Calculated properties

| Crystal | Symmetry | System | Theory | Remark | net magnetic moment of the simulation cell (spin only) [Bohr magnetons] | Largest local magnetic moment (spin contribution) [Bohr magnetons] |
|---|---|---|---|---|---|---|
| HfZr4Se10 | C2/m | neutral Se vacancy (site 1 of 5), 30-atom cell | optB88-vdW | doubtful | 0.289 | 0.035 |